DFT results

Ti at the Σ9 (221)[1-10] symmetric tilt grain boundary in bcc W, substituting for W 0.3 Å from the boundary plane, one solute atom per 0.90 nm² / r2SCAN meta-GGA (remark: this method missed its lab check) / impurity segregation energy with respect to the substitutional position in bulk W (negative = attractive): 0.02 eV